| formula | symmetry | system | method | remark | result | experiment |
|---|---|---|---|---|---|---|
| AlPt₂ | Pnma | - | r²SCAN | - | N(E) within ~0.4 eV of E_F 0.342 states/eV per atom | - |
| Y₈As₄P₃S | R3̄m | neutral As_P center, 32-atom cell | optB88-vdW | - | N(E) within ~0.4 eV of E_F 0.170 states/eV per atom | - |
| Ti₂CrTe₄ | C2/m | (110) surface, 10.8 Å film | DFT-LDA | - | magnetic moment per atom 0.51 Bohr magnetons per atom | - |
| ordered Hf₀.₅Zr₀.₅Se₀.₅Te₁.₅ | P1 | - | r²SCAN | - | N(E) within ~0.4 eV of E_F 0.179 states/eV per atom | - |
| Mg5PdAl | P4/mmm | In substituting for Mg (14-fold site), 1 in 20 | SevenNet-l3i5 (machine-learned potential) | - | energy of substitution 0.05 eV | - |
| HfBe₂ | P6/mmm | (112̄0) surface, 9.4 Å film | r²SCAN | - | work function Φ 4.31 eV | - |
| Pt₃Rh | Fmmm | - | r2SCAN+SOC | - | calculated electronic band gap 0.00 eV | - |
| Sn₆PdPt₂ | P3̄m1 | (101̄0) surface, 7.9 Å film | r²SCAN | doubtful | N(E) within ~0.2 eV of E_F 0.518 states/eV per atom | - |
| ULi₂Br₆ | P3̄1c | - | HSE06+D3(BJ) | not the ground state | largest local magnetic moment (spin contribution) 2.021 μB | - |
| Ca3Rh | Pnma | (010) surface, 9.3 Å film | GGA-PBEsol | - | work function Φ 2.69 eV | - |
| AgGeAsO₅ | C2/c | - | HSE | - | calculated widest gap in the density of states around E_F 2.352 eV; calculated HOMO-LUMO gap 2.352 eV | - |
| Mo₂TaS₃Se₃ | Cm | neutral Seᵢ center, 27-atom cell | r2SCAN+SOC | - | N(E) within ~0.4 eV of E_F 0.212 states/eV per atom | - |
| Al2O3 | P21/c | (001) surface, 5.0 Å film | GGA-PBEsol | - | specific surface energy 0.97 J/m2 | Al2O3 (phase not stated): mean surface energy 0.905 J/m² (face) |
| AgPd₃Ca₂Sb₄ | P4̄m2 | neutral Ca_Pd center (5-fold site), 30-atom cell | v2-sregTM | - | N(E) within ~0.4 eV of E_F 0.414 states/eV per atom | - |
| ZnNi₃Ta₂ | P6₃/mmc | (101̄0) surface, 8.4 Å film | r²SCAN | - | mean distance to the closest neighbouring atom 2.466 Å; film thickness measured between the outermost atomic centers 7.067 Å; minimum interatomic distance 2.279 Å | - |
| MnNiS4 | Imma | - | PBEsol+DMFT | not the ground state | max. long-lived d moment (PM state) 2.904 μB; largest instantaneous d-shell magnetic moment 3.183 μB | - |